Crystal, Symmetry, System, Theory, Remark, ΔEf [eV/atom]
RbAuC2N2, "R-3, rhombohedral", -, PBE+D3, doubtful: it includes the strain energy of another functional's geometry, -0.08
TaVN, P4/nmm, -, DFT (PBEsol), -, -1.01
PbSi2, "P-6m2, hexagonal", -, PET-OMat-S (machine-learned potential), -, 0.38
Ba4Sn3PbS8, "P1, triclinic", -, PET-OMat-S (machine-learned potential), -, -1.31
Au3In3Sb2, Pmm2, -, DFT (PBEsol), doubtful: it includes the strain energy of another functional's geometry, -0.03
ZrTi4N5, "R-3m, rhombohedral", -, DFT (PBEsol), -, -1.89
Ti3Se4, "P63/m, hexagonal", -, DFT (PBE), -, -1.22
CuScSe2, I-42d, -, DFT (PBE), doubtful: it includes the strain energy of another functional's geometry, -0.96
In3AlGa2Se3Te3, -, sheet, DFT (PBEsol), -, -0.36
K2Au8Sn3Ge, "Fmm2, orthorhombic", -, DFT (PBE), -, -0.22
Ru2RhCoAl4, P4/mmm, -, LAK, doubtful: it includes the strain energy of another functional's geometry, -0.80
V3SnO8, "Immm, orthorhombic", -, DFT (PBE), -, -2.13
W2Se3S, "Cm, monoclinic", "freestanding sheet, 1L", PBE+D3(BJ), -, -0.55
RuFeBr6, R3, -, rev-vdW-DF2, doubtful, -0.61
Hf2Al3, "Fdd2, orthorhombic", -, r2SCAN meta-GGA, -, -0.48
Si4SnGe3, "P-43m, cubic", -, DFT (PBEsol), -, 0.07